Computed values

Calculations on Si: the Si(001) surface with 1 C, 1 O and 1 H added, structure 824f96 with PBEsol yield an energy from the start of -2.00 eV.